Crystal	Method	Remark	Thermodynamic threshold energy at 0 K [eV]
PO2⁺ + I + 2e⁻ channel in electron ionization of gaseous PO2I	CCSD(T)//ωB97X-D3(BJ)	not checked against measurements	12.83